Computed values

At the DFT-r2SCAN level, Pt migration by the interstitial mechanism in rutile SnO2 (space group P42/mnm) (path: the lowest for long-range travel along one line, charge +2) (remark: not checked against measurements) shows a lowest principal value of the saddle's elastic dipole less the ground state's orientation average (positive if it expands the crystal) of -2.7 eV, a middle principal value of the saddle's elastic dipole less the ground state's orientation average (positive if it expands the crystal) of 0.1 eV and a highest principal value of the saddle's elastic dipole less the ground state's orientation average (positive if it expands the crystal) of 0.1 eV.
According to DFT-r2SCAN, Pd_i migration in alpha-Al2O3 (path: the lowest for long-range travel, charge +2) (remark: a change of spin could lower the barrier; the supercell may bias an open shell's anisotropy; not checked against measurements) has a lowest principal value of the saddle's elastic dipole less the ground state's orientation average (positive if it expands the crystal) of -3.4 eV, a middle principal value of the saddle's elastic dipole less the ground state's orientation average (positive if it expands the crystal) of 8.2 eV and a highest principal value of the saddle's elastic dipole less the ground state's orientation average (positive if it expands the crystal) of 15.3 eV.
According to DFT-PBEsol, Au_i migration in zinc-blende BN (path: the lowest for long-range travel, charge +1) (remark: not checked against measurements) has a lowest principal value of the saddle's elastic dipole less the ground state's orientation average (positive if it expands the crystal) of -21.4 eV, a middle principal value of the saddle's elastic dipole less the ground state's orientation average (positive if it expands the crystal) of 7.1 eV and a highest principal value of the saddle's elastic dipole less the ground state's orientation average (positive if it expands the crystal) of 32.9 eV.
According to DFT-HSE06, Si migration by the interstitial mechanism in CaF2 (space group Fm-3m) (path: the lowest for long-range travel, charge 0) (remark: a rival form or path lies close; not checked against measurements) has a lowest principal value of the saddle's elastic dipole less the ground state's orientation average (positive if it expands the crystal) of -4.5 eV, a middle principal value of the saddle's elastic dipole less the ground state's orientation average (positive if it expands the crystal) of -1.4 eV and a highest principal value of the saddle's elastic dipole less the ground state's orientation average (positive if it expands the crystal) of 8.6 eV.
At the DFT-PBEsol level, Cr migration by the interstitial mechanism in zinc-blende InP (space group F-43m) (path: the lowest for long-range travel, charge +1) (remark: the same calculation in r2SCAN missed its lab check) shows a lowest principal value of the saddle's elastic dipole less the ground state's orientation average (positive if it expands the crystal) of -1.6 eV, a middle principal value of the saddle's elastic dipole less the ground state's orientation average (positive if it expands the crystal) of 0.4 eV and a highest principal value of the saddle's elastic dipole less the ground state's orientation average (positive if it expands the crystal) of 0.6 eV.
At the DFT-PBEsol level, Mo_i migration in cubic GaP (path: the lowest for long-range travel, charge 0) (remark: a change of spin could lower the barrier; not checked against measurements) shows a lowest principal value of the saddle's elastic dipole less the ground state's orientation average (positive if it expands the crystal) of 3.8 eV, a middle principal value of the saddle's elastic dipole less the ground state's orientation average (positive if it expands the crystal) of 10.6 eV and a highest principal value of the saddle's elastic dipole less the ground state's orientation average (positive if it expands the crystal) of 12.8 eV.
According to DFT-r2SCAN, Sb migration by the interstitial mechanism in ZrSiO4 (space group I41/amd) (path: the lowest for long-range travel along one line, charge +3) (remark: not checked against measurements) has a lowest principal value of the saddle's elastic dipole less the ground state's orientation average (positive if it expands the crystal) of -5.2 eV, a middle principal value of the saddle's elastic dipole less the ground state's orientation average (positive if it expands the crystal) of -4.8 eV and a highest principal value of the saddle's elastic dipole less the ground state's orientation average (positive if it expands the crystal) of 1.0 eV.
At the DFT-PBEsol level, the Ni–vacancy pair moving on the Zr sublattice in cubic ZrN (path: the lowest for long-range travel) (remark: a rival form or path lies close; not checked against measurements) shows a lowest principal value of the saddle's elastic dipole less the ground state's orientation average (positive if it expands the crystal) of 1.8 eV, a middle principal value of the saddle's elastic dipole less the ground state's orientation average (positive if it expands the crystal) of 5.8 eV and a highest principal value of the saddle's elastic dipole less the ground state's orientation average (positive if it expands the crystal) of 17.6 eV.
According to DFT-r2SCAN, the La–vacancy pair moving on the Sc sublattice in cubic Sc2O3 (space group Ia-3, #206) (path: the lowest for long-range travel, charge -3) (remark: a rival form or path lies close; not checked against measurements) has a lowest principal value of the saddle's elastic dipole less the ground state's orientation average (positive if it expands the crystal) of -8.6 eV, a middle principal value of the saddle's elastic dipole less the ground state's orientation average (positive if it expands the crystal) of -7.7 eV and a highest principal value of the saddle's elastic dipole less the ground state's orientation average (positive if it expands the crystal) of 3.0 eV.
According to DFT-PBEsol, Ge_i migration in cubic BAs (path: the lowest for long-range travel, charge 0) (remark: not checked against measurements) has a lowest principal value of the saddle's elastic dipole less the ground state's orientation average (positive if it expands the crystal) of -10.9 eV, a middle principal value of the saddle's elastic dipole less the ground state's orientation average (positive if it expands the crystal) of -2.8 eV and a highest principal value of the saddle's elastic dipole less the ground state's orientation average (positive if it expands the crystal) of 6.3 eV.
At the DFT-PBEsol level, Al_i migration in α-quartz GeO2 (path: the lowest for long-range travel, charge +1) (remark: not checked against measurements) shows a lowest principal value of the saddle's elastic dipole less the ground state's orientation average (positive if it expands the crystal) of -10.1 eV, a middle principal value of the saddle's elastic dipole less the ground state's orientation average (positive if it expands the crystal) of -6.9 eV and a highest principal value of the saddle's elastic dipole less the ground state's orientation average (positive if it expands the crystal) of -3.5 eV.